Simulation summary

HSEsol+SOC run on Ti2Pd2NiCuZn2 (space group P-4m2) finished: mean density of states in a window of roughly ±0.2 eV centred on EF = 0.563 states/eV per atom
PET-OMAD-S (machine-learned potential) run on In₅Ga₃Sb₈ (space group R3m) finished: atomic volume = 32.3 Å^3/atom
GGA-PBEsol run on α-TiCr₂, biaxial ε∥ = -3%, (001) plane finished: calculated band gap Eg = 0.00 eV
LDA run on SnPbGe₂Si₈ (space group P1), ε_biax = +2.4% in the (010) plane, all other strains zero (remark: doubtful: the gap is so narrow that the bands may be crossed or inverted) finished: calculated band gap Eg = 0.05 eV
GGA-PBEsol run on TaCu₆Al (space group P4/mmm), lattice fixed to that of TaPd₆Al finished: mean density of states in a window of roughly ±0.2 eV centred on EF = 0.667 states/eV per atom
r²SCAN+D3(BJ) run on Bi3InS6 (space group R3m), +1.5% biaxial strain in the (0001) plane finished: unit-cell parameter a = 4.017 angstrom, unit cell dimension c = 54.75 angstrom, calculated density = 6.083 g/cc, mean distance to the closest neighbouring atom = 2.730 angstrom, minimum first-shell coordination distance d_min of Bi = 2.716 angstrom, longest Bi–X distance (X = first-shell neighbor) = 2.979 angstrom
HSE run on Ga4AlP5 (space group I-4), on the lattice of Ga4AlAs5 finished: calculated band gap Eg = 2.05 eV
DD-RSH-CAM run on Sc₃VO₄Br₄ (space group Fmm2) finished: net magnetic moment μ = 0.17 Bohr magnetons per atom